Computed values

α-germanium telluride, under uniaxial strain of -0.5% in the [1$\bar{1}$00] direction
functional: GLLB-SC
calculated E$_{g}$: 0.77 eV
lab value: unstrained GeTe (R3m): optical gap = 0.5 eV

Sr$_{3}$PtO$_{4}$ (I4/mmm), using the Ba$_{3}$PtO$_{4}$ cell parameters
functional: MVS
calculated minimum direct energy gap: 2.886 eV

PtAgCu$_{6}$ (P4/mmm)
functional: MACE-MPA-0 (machine-learned potential)
formation energy: -0.03 eV per atom

titanite-type CaGe2O5 (C2/c), -2% uniaxial strain along [010]
functional: RS-DDH
calculated minimum direct energy gap: 5.797 eV

PtS (platinum(II) sulfide) (P4$_{2}$/m), under uniaxial strain of -1.5% in the [110] direction
functional: r²SCAN
lowest zone-center optical phonon frequency (negative if imaginary): 79.41 cm^-1

Y$_{3}$Al (Pm$\bar{3}$m)
functional: r²SCAN
formation energy: -0.20 eV per atom

Ag2HgGeTe4 (I-42m)
functional: PET-OMat-S (machine-learned potential)
remark: without LO-TO splitting
highest optical phonon frequency at Γ: 203 cm^-1

CuAl4 (R-3m)
functional: EAM (force field)
bulk modulus K: 86 GPa